Calculated properties

Au1 S6 Ti3 (R-3) | r2SCAN meta-GGA | formation enthalpy -1.26 eV per atom
S1 Sn3 Ti5 (P6<sub>3</sub>/mcm) | r2SCAN meta-GGA | formation enthalpy -0.70 eV per atom
Fe1 Mn2 Pd5 (I4/mmm) | r2SCAN meta-GGA | formation enthalpy -0.31 eV per atom
In3 Sc5 Zr1 (P6<sub>3</sub>/mcm) | r2SCAN meta-GGA | formation enthalpy -0.46 eV per atom
Al1 Ir1 Mn1 Rh1 (F-43m) | r2SCAN meta-GGA | formation enthalpy -0.80 eV per atom
Ga5 Ru2 Sr1 (Immm) | r2SCAN meta-GGA | formation enthalpy -0.36 eV per atom
BaSrMg2Sn2 (P-3m1) | r2SCAN meta-GGA | formation enthalpy -0.63 eV per atom
In2 La1 Mg2 (I4/mmm) | r2SCAN meta-GGA | formation enthalpy -0.46 eV per atom
Bi1 Fe1 La2 Y1 (P4/mmm) | r2SCAN+rVV10 | formation enthalpy -0.37 eV per atom
H2 I2 Sn1 (C2/m) | r2SCAN+rVV10 | formation enthalpy -0.25 eV per atom
Co1 La2 O6 Sn1 (C2/m) | r2SCAN+U | formation enthalpy -2.77 eV per atom
C<sub>15</sub>H<sub>16</sub>O<sub>2</sub>S (P-1) | r2SCAN+rVV10 | formation enthalpy -0.15 eV per atom